Simulation summary

According to PET-OMat-S (machine-learned potential), the (11-20) surface of AgCu3 (R-3m, rhombohedral) (4.0 Å thick layer) has a surface formation energy of 1.31 J m⁻².